First-principles data

When Y2Au3Ga4Al (space group P-4m2) is calculated with r2SCAN, the L* value is 78, the CIE a* is -1, the yellowness (b*) is 4 and the CIE 1976 a,b chroma is 4.
We ran r2SCAN on L10 PdZn (space group P4/mmm) and found that its L* value is 78, its CIE a* is 6, its yellowness (b*) is 6 and its CIE 1976 a,b chroma is 9.
We ran r2SCAN on ScNi4As2 (space group P42/mnm) and found that its L* value is 74, its CIE a* is 3, its yellowness (b*) is 1 and its CIE 1976 a,b chroma is 3.
When Sc4Mg3In2 (space group P-3m1) is calculated with r2SCAN, the L* value is 78, the CIE a* is 3, the yellowness (b*) is 8 and the CIE 1976 a,b chroma is 9.
When Ca2La4Bi3N2 (space group I4/mmm) is calculated with r²SCAN+rVV10, the L* value is 65, the CIE a* is 2, the yellowness (b*) is -7 and the CIE 1976 a,b chroma is 7.
When WPt9Al2 (space group P4/mmm) is calculated with r2SCAN, the L* value is 83, the CIE a* is -1, the yellowness (b*) is 1 and the CIE 1976 a,b chroma is 2.
We ran r2SCAN on Hf3Ni2PtZn3 (space group P-62m) and found that its L* value is 79, its CIE a* is -7, its yellowness (b*) is -1 and its CIE 1976 a,b chroma is 7.
We ran r2SCAN on Ti3CrIr2 (space group Cmmm) and found that its L* value is 83, its CIE a* is -2, its yellowness (b*) is 5 and its CIE 1976 a,b chroma is 6.
When SrNiAlSi2 (space group I-4m2) is calculated with r2SCAN, the L* value is 74, the CIE a* is -3, the yellowness (b*) is 4 and the CIE 1976 a,b chroma is 5.
We ran r2SCAN on CsCl-type CdO and found that its L* value is 55, its CIE a* is 0.00, its yellowness (b*) is 1 and its CIE 1976 a,b chroma is 1.
When BaGa2Sn6 (space group P4/mmm) is calculated with r2SCAN, the L* value is 90, the CIE a* is -1, the yellowness (b*) is 1 and the CIE 1976 a,b chroma is 1.
When V5WMo2 (space group Pbam) is calculated with r2SCAN, the L* value is 82, the CIE a* is 1, the yellowness (b*) is 2 and the CIE 1976 a,b chroma is 3.
When SrGa2Si2 (space group P-3m1) is calculated with r2SCAN, the L* value is 73, the CIE a* is 5, the yellowness (b*) is -10 and the CIE 1976 a,b chroma is 11.
We ran r2SCAN on YPt2GeSi (space group P4/nmm) and found that its L* value is 76, its CIE a* is 3, its yellowness (b*) is 12 and its CIE 1976 a,b chroma is 12.
When SrLaPd5Ge2 (space group P4/mmm) is calculated with r2SCAN, the L* value is 76, the CIE a* is 1, the yellowness (b*) is 8 and the CIE 1976 a,b chroma is 8.
We ran r2SCAN on Y2Pd2B2CN (space group P4mm) and found that its L* value is 64, its CIE a* is 1, its yellowness (b*) is -3 and its CIE 1976 a,b chroma is 3.